First-principles data

Pb2SSe (C2/m, no. 12), -3% (001) biaxial strain, out-of-plane dimension fixed; r²SCAN; mean NN distance 2.944 Å; shortest S–neighbor distance in the first coordination shell 2.916 Å; longest S bond length in the first coordination shell 3.002 Å
CsNaAg2Se2 (cesium sodium silver selenide) (P-3m1, no. 164); MS-PBEl (remark: doubtful: the gap is so narrow that the bands may be inverted); electron band mass 0.05 m_e
SrIrGe2 (strontium iridium germanide) (R-3m, no. 166), keeping the SrNiGe2 lattice; HISS+SOC; electronic density of states near the Fermi level (within about 0.2 eV) 0.357 states/eV per atom; mean carrier speed at the Fermi energy 5.531 10⁵ m/s
W2GaC (tungsten gallium carbide) (P6_3/mmc, no. 194), at 1.5 GPa; PBEsol; min. optical phonon freq. at Γ (imag. as negative) 60.54 cm⁻¹